Calculated properties

Zn5RhHf6 (#71) was studied in DFT-r2SCAN, where its absorptive part of the interband relative permittivity at 3 eV equals 13 and its absorptive part of the interband relative permittivity at 5 eV equals 9.7.
Within DFT-r2SCAN, BaAl4 (I4/mmm) is found to have an absorptive part of the interband relative permittivity at 3 eV of 17 and an absorptive part of the interband relative permittivity at 5 eV of 4.2.
Within DFT-r2SCAN, Sn2PtLa (#71) is found to have an absorptive part of the interband relative permittivity at 0.5 eV of 42, an absorptive part of the interband relative permittivity at 0.75 eV of 19, an absorptive part of the interband relative permittivity at 1 eV of 19, an absorptive part of the interband relative permittivity at 1.25 eV of 22, an absorptive part of the interband relative permittivity at 1.5 eV of 19 and an absorptive part of the interband relative permittivity at 2 eV of 19.
Within DFT-r2SCAN, Sn4Pt4La3 (#71) is found to have an absorptive part of the interband relative permittivity at 0.5 eV of 56, an absorptive part of the interband relative permittivity at 0.75 eV of 44, an absorptive part of the interband relative permittivity at 1 eV of 26, an absorptive part of the interband relative permittivity at 1.25 eV of 18, an absorptive part of the interband relative permittivity at 1.5 eV of 13 and an absorptive part of the interband relative permittivity at 2 eV of 10.
Within DFT-r2SCAN, TaNb2Si2 (P4/mbm) is found to have an absorptive part of the interband relative permittivity at 0.5 eV of 57, an absorptive part of the interband relative permittivity at 0.75 eV of 39, an absorptive part of the interband relative permittivity at 1 eV of 39, an absorptive part of the interband relative permittivity at 1.25 eV of 29, an absorptive part of the interband relative permittivity at 1.5 eV of 28 and an absorptive part of the interband relative permittivity at 2 eV of 23.
Within DFT-r2SCAN, Mg8Zn2In (Immm) is found to have an absorptive part of the interband relative permittivity at 3 eV of 6.5 and an absorptive part of the interband relative permittivity at 5 eV of 1.1.
Within DFT-r2SCAN, Ga3CuTa2 (#194) is found to have an absorptive part of the interband relative permittivity at 0.5 eV of 50, an absorptive part of the interband relative permittivity at 0.75 eV of 42, an absorptive part of the interband relative permittivity at 1 eV of 35, an absorptive part of the interband relative permittivity at 1.25 eV of 29, an absorptive part of the interband relative permittivity at 1.5 eV of 25 and an absorptive part of the interband relative permittivity at 2 eV of 21.
CuNiMg (#74) was studied in DFT-r2SCAN, where its absorptive part of the interband relative permittivity at 0.5 eV equals 85, its absorptive part of the interband relative permittivity at 0.75 eV equals 45, its absorptive part of the interband relative permittivity at 1 eV equals 31, its absorptive part of the interband relative permittivity at 1.25 eV equals 30, its absorptive part of the interband relative permittivity at 1.5 eV equals 25 and its absorptive part of the interband relative permittivity at 2 eV equals 17.